First-principles data

When VTiO3 (Pm-3m) (at 4 GPa) is calculated with GGA-PBEsol, the volume is 11 Å³/atom. We ran r2SCAN+rVV10 on CGe2Pb (P3m1) and found that its volume is 19 Å³/atom. When LuO8Si2Ta (I-4) is calculated with MACE-MPA-0+D3(BJ) (machine-learned potential), the volume is 10 Å³/atom. We ran GGA-PBE on ordered LiTa0.5Nb0.5O3 (R-3) and found that its volume is 11 Å³/atom. When CsGaO2 (Fd-3m) is calculated with PET-MAD-S 1.6 (machine-learned potential), the volume is 19 Å³/atom. When Ge5PbSi4 (R3m) is calculated with GGA-PBE, the volume is 24 Å³/atom. When Ga5InN6 (Cm) ((001) in-plane biaxial strain of -0.5%) is calculated with SevenNet-0 (machine-learned potential), the volume is 12 Å³/atom. When CoNi7Ge4Si4 (Pm) (-1% biaxial strain in the (010) plane) is calculated with SevenNet-0 (machine-learned potential), the volume is 13 Å³/atom.